Computed values

formula & system & theory & remark & result \\
\hline
amorphous HfO2 with 6.7 OH per nm² & reaction O-H* + HfCp(NMe2)3 → O-Hf(NMe2)3* + CpH (HfCp(NMe2)3 = (cyclopentadienyl)tris(dimethylamido)hafnium), 1.19 nm² cell & ωB97M-V//r2SCAN+rVV10 & not checked against measurements; one patch of a glass that a learned potential made & annealed-surface reaction energy, separated reactants to separated products -0.68 eV \\
the reaction Rh(cod)(Cp)* + H* → Rh(cod)* + CpH* on Rh(111) & cod: 1,5-cyclooctadiene & rev-vdW-DF2 & this method puts whole depositions too far uphill & surface reaction energy ΔE, each adsorbate in its own cell -1.42 eV \\
Al(CH$_3$)F* → Al(CH$_3$)* + F* on the Al-terminated Al$_3$Ti(110) surface & - & rev-vdW-DF2 & this method puts whole depositions too far uphill & surface reaction energy ΔE, each adsorbate in its own cell 0.44 eV \\
a-Si$_3$N$_4$ slab terminated by NH$_2$ (4.3 nm⁻²) and NH (4.3 nm⁻²) & reaction NH2* + AcOH → OAc* + NH3 (AcOH = acetic acid), 1.16 nm² cell & rev-vdW-DF2//r2SCAN+rVV10 & not checked against measurements; its edge-sharing tetrahedra may be unusually reactive; one patch of a glass that a learned potential made; the slab has a lower form & ΔE, separated reactants → adsorbed products -0.86 eV; reaction energy from the separated reactants to the separated products -0.58 eV; product desorption energy 0.28 eV \\
NH* dissociation to H* and N* on the Si-terminated NbSi$_2$(10-12) surface & - & optB88-vdW//rev-vdW-DF2 & not checked against measurements; the surface itself rearranges & surface reaction energy ΔE, each adsorbate in its own cell 0.18 eV \\
surface step N$_2$H$_4$* + F* → NH$_2$NH* + HF* on an Mo(110) slab carrying 7.1 preadsorbed F atoms per nm² & 1.12 nm² cell & rev-vdW-DF2 & not checked against measurements; the layer rearranges into a higher form than its reference, and a lower one may exist; an adsorbed state may be short-lived & surface reaction energy ΔE, each adsorbate in its own cell 0.49 eV \\
decomposition of adsorbed SiClCH₃ to adsorbed CH₃ and adsorbed SiCl on the Cu(111) surface & - & optB88-vdW//rev-vdW-DF2 & not checked against measurements & surface reaction energy ΔE, each adsorbate in its own cell 0.91 eV \\
elementary step *BF → *B + *F on Ru(0001) & - & r2SCAN+rVV10//rev-vdW-DF2 & not checked against measurements & surface reaction energy ΔE, each adsorbate in its own cell 1.19 eV \\
SiH$_3$I* → SiH$_3$* + I* on the Si-terminated Mo$_3$Si(110) surface & - & optB88-vdW//rev-vdW-DF2 & not checked against measurements & surface reaction energy ΔE, each adsorbate in its own cell -0.20 eV \\
reaction Mo(N(CH3)2)4* → Mo(CH3NCH2)(N(CH3)2)3* + H* on Si-terminated tetragonal MoSi2(112) & - & r2SCAN+rVV10//rev-vdW-DF2 & this method puts whole depositions too far uphill & surface reaction energy ΔE, each adsorbate in its own cell -1.87 eV \\
amorphous Al2O3 with 7.2 OH per nm² & reaction MoCl5 → MoCl4* + Cl* at a full inhibitor layer of HCOOH (bound by HCOOH + OH* → CHO2* + H2O; 4.5 per nm²), less one molecule per cell,, 1.11 nm² cell & r2SCAN+rVV10 & not checked against measurements; one patch of a glass that a learned potential made; the slab has a lower form & ΔE, separated reactants → adsorbed products 0.39 eV \\
SiHF$_2$* → SiF$_2$* + H* on Ir(111) & - & r2SCAN+rVV10//rev-vdW-DF2 & not checked against measurements & surface reaction energy ΔE, each adsorbate in its own cell -1.17 eV \\
ZnCl_ads + H_ads → Zn_ads + HCl_ads on the (110) surface of tungsten & - & r2SCAN+rVV10//rev-vdW-DF2 & this method puts whole depositions too far uphill & surface reaction energy ΔE, each adsorbate in its own cell 2.05 eV \\
surface reaction SiClF$_3$* → SiClF$_2$* + F* on the Si-terminated MnP-type RhSi(011) surface (axes b < a < c) & - & r2SCAN+rVV10//rev-vdW-DF2 & not checked against measurements & surface reaction energy ΔE, each adsorbate in its own cell -1.20 eV \\
reaction Al(N(CH3)2)(dmap)* → Al(dmap)* + N(CH3)2* on Al-terminated θ-CuAl2(001) & dmap: 1-dimethylamino-2-propoxide & optB88-vdW//rev-vdW-DF2 & this method puts whole depositions too far uphill & surface reaction energy ΔE, each adsorbate in its own cell 0.32 eV \\
the reaction Ti(CH3)Cl3* → TiCl3* + CH3* on N/Ti-terminated TiN(100) & - & RPBE//rev-vdW-DF2 & this method puts whole depositions too far uphill & surface reaction energy ΔE, each adsorbate in its own cell 0.71 eV \\
H-terminated Si(110) (one H per surface Si atom) & etch step (*Si)(*SiH)2SiH + Cl2(g) → (*Si)(*SiH)2SiCl + HCl(g) (Cl2 replacing H), 1.25 nm² cell & HSE06-D3(BJ)//r2SCAN+rVV10 & not checked against measurements & reaction energy from separated reactants to separated products -2.76 eV \\
AlN(0001), with NH2 on three in four of the top Al atoms and NH3 on the rest, carrying the product of N-H* + Ru(EtCp)2 → N-Ru(EtCp)* + EtCpH & reaction Ru(EtCp)* + H2 → RuH* + EtCpH, 1.00 nm² cell & optB88-vdW//r2SCAN+rVV10 & not checked against measurements; the polar slab has an unscreened field; the precursor's own reaction is doubtful; the reference surface relaxed to a lower form & ΔE, separated reactants → adsorbed products 0.99 eV \\
Al–Cl scission in adsorbed Al(N(CH$_3$)$_2$)2Cl yielding surface-bound Al(N(CH$_3$)$_2$)2 and Cl fragments on Al/Sc-terminated Al$_3$Sc(111) & - & rev-vdW-DF2 & this method puts whole depositions too far uphill & surface reaction energy ΔE, each adsorbate in its own cell 0.07 eV \\
a-SiO$_2$ with an OH site density of 4.1 sites/nm² & reaction SiMe(NMe2)3 → SiC7H21N3(H)* (in which the surface's O-H bond parts, with what it took from the surface in brackets; SiMe(NMe2)3 = tris(dimethylamino)(methyl)silane), 1.45 nm² cell & HSE06-D3(BJ)//r2SCAN+rVV10 & not checked against measurements; one patch of a glass that a learned potential made; the reference surface relaxed to a lower form; the slab has a lower form & ΔE, separated reactants → adsorbed products -1.50 eV \\
dissociation of adsorbed SiH$_3$SiH$_2$SiH$_2$ into adsorbed SiH$_3$SiH$_2$ and SiH$_2$ on the Si-terminated C54 TiSi$_2$(111) surface & - & optB88-vdW//rev-vdW-DF2 & not checked against measurements & surface reaction energy ΔE, each adsorbate in its own cell -0.12 eV \\
NH$_2$N* → NH$_2$* + N* on Ni(111) & - & optB88-vdW//rev-vdW-DF2 & not checked against measurements & surface reaction energy ΔE, each adsorbate in its own cell -0.85 eV \\
CH$_2$CHCCH(a) → CH$_2$CHCC(a) + H(a) on RhAl(110)-Al/Rh & - & r2SCAN+rVV10//rev-vdW-DF2 & not checked against measurements & surface reaction energy ΔE, each adsorbate in its own cell 0.43 eV \\
dissociation of adsorbed Ta(NH$_3$)F$_3$ to adsorbed TaF$_3$ and NH$_3$ on N-terminated ε-TaN(10-11) & - & optB88-vdW//rev-vdW-DF2 & this method puts whole depositions too far uphill & surface reaction energy ΔE, each adsorbate in its own cell -0.64 eV \\